Q: What does DFT (LDA) give for a (010) slab of Ga6Ag5Mg (space group C2/m) (8.8 Å thick film)?
A: The work function Φ is 4.55 eV.

Q: What does DFT-r2SCAN give for a thin (100)-oriented layer of AgPd2Ti2 (ca. 15 Å thick, in the ordered crystal's own setting) (remark: doubtful: the cells may be in different spin or electronic states, so their differences needn't come from the stated change)?
A: The work function Φ is 3.93 eV.

Q: What does DFT-r2SCAN give for a (100) slab of In5Ag4 (space group C2/m) (5.0 Å thick film)?
A: The work function Φ is 4.07 eV.

Q: What does DFT-PBEsol give for a (110) slab of Ga2Ba3Si4 (space group C2/m) (7.9 Å thick film)?
A: The work function Φ is 3.29 eV.

Task: estimate the DFT-PBEsol result for a (100) slab of Zn13Ni (space group C2/m) (10.4 Å thick film).
Answer: work function Φ 4.55 eV

Q: What does r²SCAN+SOC give for a (001) slab of Sn2Cu (space group Pnma) (17.6 Å thick film)?
A: The work function Φ is 4.51 eV.

Q: What does DFT-PBEsol give for a (10-10) slab of Zn6Pt3Sr2 (space group P-62m) (6.7 Å thick film)?
A: The work function Φ is 3.31 eV.

Q: What does r²SCAN+SOC give for a (100) slab of GaZnTiHf (space group I-4m2) (4.1 Å thick film)?
A: The work function Φ is 3.88 eV.

Task: estimate the HISS result for a (101) slab of In3La5 (space group I4/mcm) (11.0 Å thick film).
Answer: work function Φ 3.18 eV

Q: What does r²SCAN+rVV10 give for a (001) slab of Ni2Pt4Fe3 (space group C2/m) (7.6 Å thick film)?
A: The work function Φ is 4.30 eV.

Q: What does DFT-HSE06 give for the (010) surface of Ba6O5F (space group C2/m) (5.8 Å film)?
A: The work function Φ is 1.91 eV.

Q: What does MS0 give for a sheet of Sn2Se3 (space group P-3m1) (2 layers)?
A: The work function Φ is 4.95 eV.

Task: estimate the rev-vdW-DF2 result for a (10-10) slab of PtPdSb2 (space group P-3m1) (3.6 Å thick film).
Answer: work function Φ 5.11 eV

Q: What does BLYP give for a (100) film of ZrAu2 (about 7 Å thick)?
A: The work function Φ is 3.36 eV.

Task: estimate the DFT (LDA) result for a thin (11-20)-oriented layer of RhLaGe (ca. 8 Å thick, in the ordered crystal's own setting).
Answer: work function Φ 4.06 eV

Task: estimate the DFT-HSE06 result for a (110) slab of CuSc4Mg3 (space group P4/mmm) (9.2 Å thick film).
Answer: work function Φ 3.48 eV